Task: estimate the PBEsol result for Rh4Al9In3 (P1).
Answer: mean distance from Al to its 12 nearest neighbours 2.926 Å

Task: estimate the PBEsol result for CoAg3TiAl3 (P2).
Answer: mean distance from Al to its 12 nearest neighbours 2.803 Å and mean distance from Ti to its 12 nearest neighbours 2.786 Å

Task: estimate the r2SCAN result for Zr6Al2InN3 (Cmcm).
Answer: mean distance from Al to its 12 nearest neighbours 3.142 Å

Q: What does r2SCAN give for Ti4Zn2AlGa5 (Cm)?
A: The mean distance from Al to its 12 nearest neighbours is 2.784 Å and the mean distance from Ga to its 12 nearest neighbours is 2.785 Å.

Q: What does PBEsol give for Rh2Al3In3 (Pmc21)?
A: The mean distance from Al to its 12 nearest neighbours is 2.984 Å.

Q: What does r2SCAN give for Ag6Cu3Al2In (C2/m)?
A: The mean distance from Al to its 12 nearest neighbours is 2.799 Å and the mean distance from In to its 12 nearest neighbours is 2.845 Å.

Task: estimate the r2SCAN result for Ti3Au3Zn3Al2Ga (P-1).
Answer: mean distance from Al to its 12 nearest neighbours 2.804 Å